Calculated properties

PBE0-D3(BJ) on r2SCAN+rVV10 geometries gives the reaction Si-Si + HCl → Si-Cl + H-Si of one molecule with one Si-Si bond in silicon-rich hydrogenated amorphous silicon nitride (SiN:H) with 13% H (modelled as Si52N56H16) (at one 2.28 Å bond picked as typical, with the attacked Si bonded to 2 N and 2 Si, and the leaving Si to 2 N and 2 Si at angles of 86°, 102° and 119° to the bond) (remark: the glass is a bond-switching model; the highest of 2 saddles; the attacked bond doesn't fully break) a theoretical band gap Eg at Γ for the transition structure of 3.15 eV.